DFT results

first transition state in the aqueous cleavage of the Ge-O bond of Ge(GeH3)(OH)2-OGeH3 (a cluster model of germanium's native oxide) by HF2⁻, 3 further explicit waters, etchant at 1 mol/L, associative path; at this point: Ge-F forms by B3LYP-D4/C-PCM => Ge-O bond distance (bond to the leaving group) 1.839 Å, unsigned wavenumber of the imaginary mode 57 cm-1, r(Ge–F, forming) 2.556 Å, bond angle between the attacking and departing groups 170 degrees
the second transition state in the aqueous cleavage of the Ge-O bond of Ge(OGeH3)2(OH)-OGeH3 (a cluster model of GeO2) by H2O2 (keeping its O-O bond), 3 further explicit waters, etchant at 1 mol/L, associative path; at this point: H transfer by B3LYP-D4/C-PCM => Ge-O bond distance (bond to the leaving group) 1.853 Å, unsigned wavenumber of the imaginary mode 540 cm-1
second intermediate in the aqueous cleavage of the Ge-O bond of Ge(OGeH3)(OH)2-OGeH3 (a cluster model of GeO2) by acid hydrolysis with H3O⁺, 3 further explicit waters, etchant at 1 mol/L, associative path; at this point: adduct by B3LYP-D4/C-PCM => Ge-O bond distance (bond to the leaving group) 2.135 Å
fifth transition state in the aqueous cleavage of the Ge-O bond of Ge(OH)3-OGe(OH)3 (a cluster model of GeO2) by oxalic acid, 3 further explicit waters, etchant at 1 mol/L, associative path; at this point: 2 H transfers by B3LYP-D4/C-PCM => Ge-O bond distance (bond to the leaving group) 2.092 Å, unsigned wavenumber of the imaginary mode 485 cm-1